With r²SCAN, we obtain for Sc4In2O [I4/mmm] a shear modulus of 44 GPa and a Young's modulus of 111 GPa.

With r²SCAN, we obtain for H₁₀B₂N₂ [Pc] a shear modulus of 6 GPa and a Young's modulus of 15 GPa.

Calculations on Hf2WSi2 [P4/mbm] with r²SCAN yield a shear modulus of 126 GPa and a Young's modulus of 310 GPa.

With r²SCAN, we obtain for Ir5Pt4 [I4/mmm] a shear modulus of 139 GPa and a Young's modulus of 364 GPa.

Calculations on Ni₂CrSe₄ [Imma] with r²SCAN yield a shear modulus of 33 GPa and a Young's modulus of 85 GPa.

With r²SCAN, we obtain for Ni₆ZnSb [P6̄m2] a shear modulus of 76 GPa and a Young's modulus of 200 GPa.

With r²SCAN, we obtain for A15 Nb₃Ir a shear modulus of 111 GPa and a Young's modulus of 287 GPa.

Calculations on Rb₂TcBr₆ [Fm3̄m] with r2SCAN+rVV10 yield a shear modulus of 9 GPa and a Young's modulus of 24 GPa.

With r2SCAN+rVV10, we obtain for K₂NaGaAs₂ [Ibam] a shear modulus of 16 GPa and a Young's modulus of 39 GPa.

With r²SCAN, we obtain for Ta₄AlC₂ [Cmcm] a shear modulus of 121 GPa and a Young's modulus of 311 GPa.

With r2SCAN+rVV10, we obtain for IrGe [Pnma] a shear modulus of 71 GPa and a Young's modulus of 189 GPa.

Calculations on SbSe [P3̄m1] with r2SCAN+rVV10 yield a shear modulus of 21 GPa and a Young's modulus of 52 GPa.